According to SCAN, Ti5VPb2O in Cm (remark: doubtful: it includes the strain energy of another functional's geometry) has a mixing energy relative to Ti6Pb2O and V6Pb2O in the P-3m1 structure of -5.688 meV per atom.